NbLuS2O2 [C2, No. 5] by GGA-PBEsol (remark: doubtful: the cell and its end members may not have kept one structure) → mixing enthalpy with respect to C2/c LuNbO4 and C2/c LuNbS4 145.7 meV per atom